| formula | space group | system | theory | DOS within ~0.4 eV of EF [states/eV per atom] |
|---|---|---|---|---|
| AgSn4Sb5 | I4/mmm | neutral Sb vacancy (next to 4 Ag and 2 Sn), 50-atom cell | rSCAN | 0.461 |
| ordered TiTa0.25Nb0.75Ru2 | R-3m, #166 | substitutional W on the Ti site (site 1 of 2), 25% W substitution | r2SCAN+rVV10 | 0.697 |